## amorphous InGaZnO4 (cooled at 270 K/ps), Ga atom (neighbours O at 1.84, 1.90 and 1.92 Å; H at 1.61 Å; nearest metal Zn at 3.08 Å; 1.62 Å from the defect) at an O vacancy holding two H (charge 0; as two H on metals; the missing O was bonded to 2 Ga and 1 Zn; nearest metals Zn at 1.8 Å, Ga at 2.0 Å, Ga at 2.2 Å, In at 3.6 Å and Zn at 3.7 Å)
r2SCAN ΔSCF results
remark: not checked against measurements; a learned potential made the glass; includes a lasting rearrangement of the glass
ΔE_B(Ga 2p) with respect to the pristine-film Ga average: 0.05 eV